First-principles data

Compound, Functional, Remark, Result
Sr2Sn(101) [Pnma] covered by WTe2(001) [Pmn2_1], r²SCAN+rVV10, this method failed a lab check: work of separation, interfacial work of separation 1.05 J m-2
FeBO3(10-14) [R-3c] covered by MgCO3(10-14) [R-3c], r²SCAN+rVV10, -, interfacial work of separation 1.69 J m-2; shortest interfacial contact distance 2.05 angstrom; interfacial dipole -0.49 eV
I222 Ag2BaSnS4(010) on P63/m LaBr3(10-10), r²SCAN+rVV10, -, interfacial work of separation 0.29 J m-2; shortest interfacial contact distance 3.00 angstrom; interfacial dipole 0.06 eV
I-42d AgGaSe2(110) on I4/mmm Li2CN2(100), r²SCAN+rVV10, -, interfacial work of separation 0.35 J m-2; shortest interfacial contact distance 2.00 angstrom; interfacial dipole 1.09 eV
β-(Al0.375Ga0.625)2O3/β-Ga2O3 (substrate: β-Ga2O3(010)), a dielectric-dependent hybrid + SOC, -, conduction-band offset (β-Ga2O3 minus β-(Al0.375Ga0.625)2O3) -0.748 eV; calculated band gap Eg of β-(Al0.375Ga0.625)2O3 5.781 eV; calculated band gap Eg of β-Ga2O3 5.041 eV
TiO2(110) (brookite structure)–Cu(001) interface, r²SCAN+rVV10, this method failed a lab check: a work of adhesion's change between two substrates, interfacial work of separation 0.91 J m-2; work of adhesion Wad (at most 2γ_metal) 0.91 J m-2; contact angle 123 deg
Ba3W2O9(11-23) [R-3c]/Sc2Si2O7(110) [C2/m], r²SCAN+rVV10 with HSE06 band edges, -, valence-band offset (Ba3W2O9 minus Sc2Si2O7) 0.55 eV; conduction-band offset (Ba3W2O9 minus Sc2Si2O7) -0.92 eV
Ca2PI(10-14) [R-3m]/AgLaOS(102) [P4/nmm], r²SCAN+rVV10 with HSE06 band edges, -, valence-band offset (Ca2PI minus AgLaOS) 0.60 eV; conduction-band offset (Ca2PI minus AgLaOS) 0.54 eV
BaTiO3(100) [P4mm] covered by ScAs(100) [Fm-3m], r²SCAN+rVV10, -, shortest interfacial contact distance 2.34 angstrom; interfacial dipole -0.06 eV
film of Ta2C(10-10) [P-3m1] on BaO2H2(001) [P2_1/c], r²SCAN+rVV10 with HSE06 band edges, this method failed a lab check: a barrier's change between two metals on one substrate, n-type barrier height 1.23 eV; p-type barrier height 5.25 eV
LaInO3(100) (orthorhombic perovskite structure)–Cu(111) interface, r²SCAN+rVV10, -, interfacial separation 1.78 angstrom
La0.7Ga0.3O1.5 gate dielectric on 4H-SiC, r²SCAN with hybrid band edges, a learned potential made the glass, VBO (barrier for holes) 2.057 eV